DFT (r2SCAN) run on rutile-type PdF2 (P42/mnm) (remark: without LO-TO splitting) finished: highest-frequency Γ mode without LO–TO splitting = 424 cm-1
HSEsol run on YCr2AlO6 (R3) (remark: without LO-TO splitting) finished: highest-frequency Γ mode without LO–TO splitting = 733 cm-1
DFT-PBEsol run on orthorhombic NbWAgCu (No. 25) (remark: without LO-TO splitting) finished: highest-frequency Γ mode without LO–TO splitting = 244 cm-1
PET-OMat-S (machine-learned potential) run on hexagonal Mg4PtPdGe2 (No. 187) (remark: without LO-TO splitting) finished: highest-frequency Γ mode without LO–TO splitting = 308 cm-1
SevenNet-l3i5 (machine-learned potential) run on monoclinic Fe9CoPt2 (No. 12) (remark: without LO-TO splitting) finished: highest-frequency Γ mode without LO–TO splitting = 271 cm-1
HSEsol run on cubic WRh3 (No. 221) (remark: without LO-TO splitting) finished: highest-frequency Γ mode without LO–TO splitting = 232 cm-1
r2SCAN+rVV10 run on rhombohedral SnSiC2 (No. 160), on the lattice of GeSiC2 (remark: without LO-TO splitting) finished: highest-frequency Γ mode without LO–TO splitting = 1062 cm-1
MACE-MPA-0 (machine-learned potential) run on tetragonal SrCa4Mg (No. 123) (remark: without LO-TO splitting) finished: highest-frequency Γ mode without LO–TO splitting = 176 cm-1
DFT-PBEsol run on tetragonal KMg4PAs2 (No. 123) (remark: without LO-TO splitting) finished: highest-frequency Γ mode without LO–TO splitting = 320 cm-1
DFT-PBEsol run on tetragonal CaSr3Pd (No. 107) (remark: without LO-TO splitting) finished: highest-frequency Γ mode without LO–TO splitting = 162 cm-1
DFT-PBEsol run on cubic Cr4N (No. 221) (remark: without LO-TO splitting) finished: highest-frequency Γ mode without LO–TO splitting = 768 cm-1
DFT-PBEsol run on cubic Rh2AgGe (No. 225) (remark: without LO-TO splitting) finished: highest-frequency Γ mode without LO–TO splitting = 224 cm-1